Computed values

According to HISS, diiron silicide in P-3m1 ((0001) biaxial strain, ε∥ = +1%, ε⊥ = 0) has a density of states within about 0.2 eV of the Fermi level of 0.200 states/eV per atom, a spin polarisation near the Fermi level of -14.23 % and a largest spin moment on one atom of 3.156 μB.
According to HSE06 hybrid DFT, Mg6S5Se in P-3m1 has a mean electron mass of 0.33 m_e.
At the DFT (PBEsol) level, ordered Ga0.5Al0.5P in R3m (remark: without LO-TO splitting) shows a top optical phonon of 457 cm-1.
At the DFT (PBEsol) level, Mg6NPSb2 in Fm-3m shows an energy of formation of -0.6 eV/atom.
At the DFT-LDA level, Cu5Ga in Cmmm shows a density of states within about 0.2 eV of the Fermi level of 0.311 states/eV per atom.
According to HSE06 hybrid DFT, CrGeSTe in R-3m (remark: doubtful: it relaxed to a cell whose proportions differ from the given one's by over 8%) has a largest spin moment on one atom of 3.841 μB.
According to MACE-MPA-0 (machine-learned potential), ZnFe2NiN in P4/mmm has a shear modulus (Hill average) of 70.98 GPa, a Young's modulus (Hill average) of 185.3 GPa, an elastic constant C11 of 255.2 GPa, an elastic constant C12 of 116.3 GPa, an elastic constant C13 of 108.0 GPa and an elastic constant C33 of 252.2 GPa.
At the DFT (PBEsol) level, GaAu2LuS4 in I-4 shows a hole mass (harmonic mean over directions) of 1.393 m_e.
At the MACE-MPA-0+D3(BJ) (machine-learned potential) level, ordered Ba0.5Sr0.5YSe3 in Cm (remark: doubtful: it relaxed to a cell whose proportions differ from the given one's by over 8%) shows a bulk modulus of 35 GPa.
According to BLYP, Zn3PbO4 in P-4m2 has a mean electron mass of 0.21 m_e.
According to DFT (PBEsol), ordered Cd0.6Hg0.4Se in I-4m2 (-1% uniaxial strain parallel to [100]) has a volume of 28 Å³/atom.
According to MACE-MPA-0 (machine-learned potential), tricobalt nitride in P6_322 (-0.75% uniaxial strain parallel to [0001]) has an energy relative to the unstrained cell of 0.374 meV/atom and a uniaxial stress, positive in tension of -1.706 GPa.
According to r2SCAN meta-GGA, TiPd2Sn in I4/mmm has an elastic constant C13 of 155.6 GPa, an elastic constant C33 of 184.0 GPa, an elastic constant C44 of 68.24 GPa, a Drude plasma energy (mean over directions) of 3.143 eV, a Drude plasma energy (in the basal plane) of 3.113 eV and a Drude plasma energy (along c) of 3.203 eV.
According to mBEEF, MgZn2SSe2 in I-4m2 has an energy of formation of -1.0 eV/atom.
At the DFT (PBEsol) level, MoZr2CN in C2 (remark: without LO-TO splitting) shows a top optical phonon of 644 cm-1.
According to MACE-MPA-0 (machine-learned potential), SrYAgSe3 in Cmcm (remark: without LO-TO splitting) has a top optical phonon of 186 cm-1.